First-principles data

Calculations on a silicon–oxygen defect pair (Si_Al–O_i) in corundum (alumina) (charge +1) with r2SCAN (remark: such values missed their lab check, which had only other elements) yield a defect-induced change in the 2p binding energy of one aluminum atom 2.8 Å from the center of the defect (initial-state model, relative to the perfect crystal) of 0.46 eV, a defect-induced change in the 2p binding energy of one aluminum atom 2.9 Å from the center of the defect (initial-state model, relative to the perfect crystal) of 0.70 eV, an initial-state chemical shift of the aluminum 2p binding energy, referenced to the perfect host, for the atom with the 3rd highest value among 3 distinct kinds located 3.2 Å from the centre of the defect of 0.41 eV, an Al 2p BE shift vs. defect-free bulk in the initial-state approximation (single atom 3.2 Å from the defect centre, 2nd highest in value of 3 environments at this distance) of 0.57 eV, an initial-state ΔEB(Al 2p), defective minus perfect crystal, for a single atom 3.2 Å from the defect centre (highest signed value of 3 site types there) of 0.67 eV and a defect-induced change in the 2p binding energy of one aluminum atom 3.3 Å from the center of the defect (initial-state model, relative to the perfect crystal) of 0.39 eV.